NaLiAgAs (sodium lithium silver arsenide) (F-43m, #216) by PBEsol → longitudinal speed of sound in a polycrystal 3.966 km/s, transverse speed of sound in a polycrystal 2.067 km/s, elastic Debye temperature 266.9 K
intermetallic Ti$_6$Li$_2$ZnSn$_3$ (C2/m, #12) by r2SCAN → longitudinal speed of sound in a polycrystal 5.381 km/s, transverse speed of sound in a polycrystal 3.018 km/s, elastic Debye temperature 386.8 K